reaction Mo(cyclo[CCHCHCHCH])CpCl2* → MoCpCl2* + cyclo[CCHCHCHCH]* on Mo(110) | harmonic transition-state theory on RPBE//rev-vdW-DF2 (remark: an adsorbate's ring lies on the surface, and has nearly left its metal) | log10 kf(200 °C) in s⁻¹ 2.7 | log10 kf(300 °C) in s⁻¹ 4.5 | log10 kf(400 °C) in s⁻¹ 5.7
ring opening of adsorbed cyclo[C(CH)CHCHCHCH] to adsorbed CHCHCHCHCCH on the mixed Hf/N-terminated HfN(100) surface | harmonic transition-state theory on rev-vdW-DF2 (remark: this method missed its lab check on barriers) | log10 kf(200 °C) in s⁻¹ -1.0 | log10 kf(300 °C) in s⁻¹ 1.5 | log10 kf(400 °C) in s⁻¹ 3.3 | common logarithm of the rate constant of the back reaction in s⁻¹ at 300 °C 7.1
dissociation of adsorbed SiI2OC(CH3)(CHC(CH3)(O)) into adsorbed SiIOC(CH3)(CHC(CH3)(O)) and an adsorbed I atom on the Co/Si-terminated (110) surface of CoSi2 | harmonic transition-state theory on RPBE//rev-vdW-DF2 | log10 kf(200 °C) in s⁻¹ 10.1 | log10 kf(300 °C) in s⁻¹ 10.5 | log10 kf(400 °C) in s⁻¹ 10.8 | lg(k_rev/s⁻¹) at 300 °C, site-normalised, unit coverages 8.7
the reaction Al(CH3CH(CH2)CH3)(iPr-amd)* → Al(CH3CH(CH2)CH3)* + iPr-amd* on Al/Cu-terminated θ-CuAl2(101), iPr-amd: N,N'-diisopropylacetamidinate | harmonic transition-state theory on RPBE//rev-vdW-DF2 (remark: the barrier may be too low, as DFT didn't follow the whole path) | log10 kf(200 °C) in s⁻¹ 1.4 | log10 kf(300 °C) in s⁻¹ 3.4 | log10 kf(400 °C) in s⁻¹ 4.8 | lg(k_rev/s⁻¹) at 300 °C, site-normalised, unit coverages 3.9
splitting of surface-bound Si3H8 into surface-bound SiH3SiHSiH3 and one hydrogen adatom on the Si termination of C54-TiSi2(111) precovered with CH3 at an areal density of 10.3 nm⁻², A = 1.36 nm² | harmonic transition-state theory on r2SCAN+rVV10//rev-vdW-DF2 (remark: the same calculation in rev-vdW-DF2 missed its lab check on clean surfaces' barriers; the surface itself rearranges; it may split as it lands; the layer has a lower arrangement that the search missed; the layer rearranges into a lower form than its reference; may include a further rebuilding of the surface; the barrier may be too low, as DFT didn't follow the whole path) | log10 kf(200 °C) in s⁻¹ -5.5 | log10 kf(300 °C) in s⁻¹ -2.5 | log10 kf(400 °C) in s⁻¹ -0.3
reaction Si2Cl6* → 2 SiCl3* on Ni-terminated δ-Ni2Si(100) (axes b < a < c) precovered with 13.4 Si per nm², A = 1.05 nm² | harmonic transition-state theory on rev-vdW-DF2 (remark: this method missed its lab check on clean surfaces' barriers; a lower path, on which other bonds change too, may exist; only an estimate, as no saddle converged) | log10 kf(200 °C) in s⁻¹ 5.0 | log10 kf(300 °C) in s⁻¹ 6.3 | log10 kf(400 °C) in s⁻¹ 7.3 | base-10 logarithm of the reactive sticking coefficient at 300 °C -5.9
Ir(CH2CHCH2)(CO)2* fragmentation step giving Ir(CO)2* + CH2CHCH2* on an Ir(100) slab | harmonic transition-state theory on r2SCAN+rVV10//rev-vdW-DF2 (remark: the same calculation in rev-vdW-DF2 missed its lab check on barriers) | log10 kf(200 °C) in s⁻¹ 13.0 | log10 kf(300 °C) in s⁻¹ 13.0 | log10 kf(400 °C) in s⁻¹ 13.0 | lg(k_rev/s⁻¹) at 300 °C, site-normalised, unit coverages 9.6
the reaction Ru(CH2CHCHCH2)(PhEt)* → Ru(CH2CHCHCH2)* + PhEt* on Ru(0001) precovered with 3.8 NH per nm², 1.59 nm² cell, PhEt: ethylbenzene | harmonic transition-state theory on RPBE//rev-vdW-DF2 (remark: a bond is so stretched that an adsorbate may be little more than its pieces; may be too fast, as any rise to the separated fragments isn't counted; the reactant is unbound in this method, so this means little) | log10 kf(200 °C) in s⁻¹ 7.2 | log10 kf(300 °C) in s⁻¹ 8.1 | log10 kf(400 °C) in s⁻¹ 8.7